First-principles data

Compound & Symmetry & System & Theory & Remark & Calculated band gap Eg [eV] & experimental value \\
\hline
MgSn3O4 & Cm & on the lattice of MgZn3O4 & hybrid DFT (HSE06) & - & 0.00 & - \\
ZnHfO3 & R3c & - & DFT-PBE & - & 3.65 & - \\
LaYO3 & P21/m & - & PBE0@PBE & - & 6.56 & - \\
Sc5AlN6 & C2/m & - & hybrid DFT (HSE06) & - & 1.19 & - \\
boron nitride (BN) & F-43m & - & DFT (r2SCAN) & - & 4.98 & band gap = 6.2 eV (cubic, indirect) \\
SrGa2As2 & P21/c & under biaxial strain of -3% in the (001) plane & PBEsol+D3(BJ) & doubtful: the k-points may have missed a band edge, or a crossing of bands & 0.92 & - \\
K4PtNiH4 & P4/mmm & - & revTPSS & doubtful: the gap is so narrow that the bands may be crossed or inverted & 0.13 & - \\
AlGa2P3 & Imm2 & at 8 gigapascals & PBE0@PBE & - & 2.72 & - \\
Ba2TiSnO6 & P4/mmm & at 6 gigapascals & DFT-PBE & - & 1.93 & - \\
SnSiGe2 & P63mc & - & DFT-PBEsol & - & 0.00 & - \\
ordered In0.5Ga0.25Al0.25N & P3m1 & at 6 gigapascals & revPBE & - & 0.71 & - \\
MnFe & Pm-3m & - & optB86b-vdW & - & 0.00 & - \\